DFT results

| Crystal | Space group | Case | Method | Remark | Surface energy γ [J/m^2] |
|---|---|---|---|---|---|
| NbZrO₄ | I4₁md | (110) facet, thickness t = 4.8 Å | r2SCAN meta-GGA | - | 1.17 |
| MgHfZn | P4/nmm | (100) surface, 6.4 Å film | r2SCAN+SOC | doubtful: it includes the strain energy of another functional's geometry | 1.52 |
| LaIrAl3 | I4mm | (100) surface, 10.7 Å film | HSE06 hybrid DFT | doubtful: it includes the strain energy of another functional's geometry | 1.42 |
| TiSiO₄ | P2₁/c | (001) facet, thickness t = 9.5 Å | r2SCAN meta-GGA | - | 1.22 |
| Sn₂InAg₃ | Cmcm | (010) facet, thickness t = 12.8 Å | HSE06 hybrid DFT | doubtful: it includes the strain energy of another functional's geometry | 0.73 |
| CdBaS₂ | Pnma | (001) facet, thickness t = 20.7 Å | r2SCAN meta-GGA | doubtful: it includes the strain energy of another functional's geometry | 0.57 |
| MoGeSi | P4/nmm | (100) facet, thickness t = 3.4 Å | r2SCAN+SOC | doubtful: it includes the strain energy of another functional's geometry | 1.99 |
| Al₂GaN₃ | C2/m | (100) facet, thickness t = 12.3 Å | r2SCAN+D3(BJ) | - | 1.64 |
| vacancy-ordered double perovskite TiK₂Cl₆ | Fm3̄m | (111) facet, thickness t = 22.5 Å | GGA-PBEsol | - | 0.06 |
| TaCaGe | P4/nmm | (101) facet, thickness t = 3.6 Å | r2SCAN+SOC | doubtful: it includes the strain energy of another functional's geometry | 1.67 |
| Bi₂MgSr₂ | Cmc2₁ | (100) facet, thickness t = 7.3 Å | GGA-PBEsol | - | 0.75 |
| RuSrPF | P4/nmm | (100) facet, thickness t = 4.0 Å | r2SCAN meta-GGA | - | 1.25 |
| RbLi2BiCl6 | R-3 | (11-20) surface, 13.1 Å film | GGA-PBEsol | doubtful: the cells may differ in a second way, such as a distortion that only some of them made, so their differences needn't come from the stated change | 0.18 |
| Fe₅Sb₄ | I4/m | (110) facet, thickness t = 19.6 Å | GGA-PBEsol | - | 0.67 |
| Y3ZnN | Cmcm | (100) surface, 7.0 Å film | r2SCAN meta-GGA | - | 1.14 |
| Co₂Fe | P3̄m1 | (112̄0) facet, thickness t = 7.9 Å | r2SCAN meta-GGA | - | 2.50 |